1. cubic Y2O3 in Ia-3, Sb on Y's site, on the Y site with 6 O neighbours at a mean 2.28 Å, net spin 0 μB at charge +2 and 1 μB at charge +1: DD-r2SCAN (remark: one charge is never the lowest (negative U); such values missed their lab check) vertical emission energy if radiative (electron capture at charge +2) 0.95 eV, vertical photoionization energy (electron release from charge +1) 4.29 eV
2. hexagonal La2O3 in P-3m1, Co substitutional on La, total magnetic moment 5 μB for q = +1 and 4 μB for q = 0: DD-r2SCAN (remark: the host also self-traps holes; such values missed their lab check) vertical emission energy if radiative (hole capture at charge 0) 0.28 eV, vertical photoionization energy (hole release from charge +1) 2.54 eV
3. 4H-SiC in P63mc, vacancy of Si next to interstitial F, on the quasi-cubic site of Si, net spin 2 μB at charge -1 and 1 μB at charge -2: DD-r2SCAN (remark: the spin is unsure; such values missed their lab check) vertical emission energy if radiative (electron capture at charge -1) 0.40 eV, vertical photoionization energy (electron release from charge -2) 1.22 eV, vertical emission energy if radiative (hole capture at charge -2) 2.28 eV, vertical photoionization energy (hole release from charge -1) 3.10 eV
4. zinc-blende CdTe in F-43m, Ge on Cd's site, net spin 1 μB at charge +1 and 0 μB at charge 0: DD-r2SCAN (remark: such values missed their lab check) vertical emission energy if radiative (electron capture at charge +1) 0.64 eV, vertical photoionization energy (electron release from charge 0) 1.23 eV, vertical emission energy if radiative (hole capture at charge 0) 0.57 eV, vertical photoionization energy (hole release from charge +1) 1.16 eV
5. bixbyite In2O3 in Ia-3, Hg substitutional on In, In site, CN = 6 (O), d_avg = 2.19 Å, M = 0 μB (q = +1), 1 μB (q = 0): DD-r2SCAN (remark: a lower electronic state was found; the host also self-traps holes; such values missed their lab check) vertical emission energy if radiative (hole capture at charge 0) 0.34 eV, vertical photoionization energy (hole release from charge +1) 2.32 eV
6. monoclinic ZrO2 in P21/c, Cu substitutional on Zr, total magnetic moment 1 μB for q = -2 and 0 μB for q = -3: HISS (remark: the host also self-traps holes; such values missed their lab check) vertical emission energy if radiative (hole capture at charge -3) 3.57 eV, vertical photoionization energy (hole release from charge -2) 5.96 eV
7. ordered Hf0.5Zr0.5O2 in Pc, interstitial H atom next to an Al substitutional on Zr, total magnetic moment 0 μB for q = 0 and 1 μB for q = -1: HSE06 (remark: one charge is never the lowest (negative U); the host also self-traps holes; such energies were too low in their lab check) vertical emission energy if radiative (hole capture at charge -1) 4.29 eV
8. monoclinic Ga2O3, S substitutional on O, O site, CN = 3 (Ga), d_avg = 1.91 Å, M = 1 μB (q = +3), 0 μB (q = +2): r²SCAN (remark: one charge is never the lowest (negative U); one charge would lose its carrier to a band; such energies were too low in their lab check) vertical emission energy if radiative (electron capture at charge +3) 2.15 eV
9. zincblende InP in F-43m, Bi substitutional on In, total magnetic moment 1 μB for q = +1 and 0 μB for q = 0: DD-r2SCAN (remark: such values missed their lab check) vertical emission energy if radiative (electron capture at charge +1) 0.56 eV, vertical photoionization energy (electron release from charge 0) 0.86 eV, vertical emission energy if radiative (hole capture at charge 0) 0.62 eV, vertical photoionization energy (hole release from charge +1) 0.92 eV
10. corundum (Al2O3), Mo substitutional on Al, total magnetic moment 2 μB for q = +1 and 3 μB for q = 0: HISS (remark: such values missed their lab check) vertical emission energy if radiative (electron capture at charge +1) 4.37 eV, vertical photoionization energy (electron release from charge 0) 6.70 eV, vertical emission energy if radiative (hole capture at charge 0) 2.74 eV, vertical photoionization energy (hole release from charge +1) 5.08 eV
11. rhombohedral LaAlO3, La-site vacancy, total magnetic moment 4 μB for q = +1 and 3 μB for q = 0: HSE06 (remark: the spin is unsure; such energies were too low in their lab check) vertical emission energy if radiative (electron capture at charge +1) 4.22 eV, vertical photoionization energy (hole release from charge +1) 1.25 eV
12. HfO2 in Pca21, W on Hf's site, net spin 1 μB at charge +1 and 2 μB at charge 0: HSE06 (remark: such energies were too low in their lab check) vertical emission energy if radiative (electron capture at charge +1) 1.70 eV, vertical photoionization energy (electron release from charge 0) 3.60 eV, vertical emission energy if radiative (hole capture at charge 0) 2.49 eV, vertical photoionization energy (hole release from charge +1) 4.39 eV